DFT results

crystal & system & method & remark & relaxation volume (charge -2, Fermi level at the valence band top) [Å³] & relaxation volume (charge -2, Fermi level at the conduction band bottom) [Å³] & slope of the formation energy with tensile biaxial strain in the (001) plane (charge -2, Fermi level at the valence band top) [meV/%] & slope of the formation energy with tensile strain under uniaxial stress along [110] (charge -2, Fermi level at the valence band top, minimum over orientations) [meV/%] & slope of the formation energy with tensile strain under uniaxial stress along [110] (charge -2, Fermi level at the valence band top, maximum over orientations) [meV/%] \\
\hline
c-Si & pair made of a substitutional Ga dopant and a substitutional In dopant, ground-state configuration in each charge state & DD-r2SCAN & the pair may not be bound & 13.9 & 19.3 & -109 & -53 & -49 \\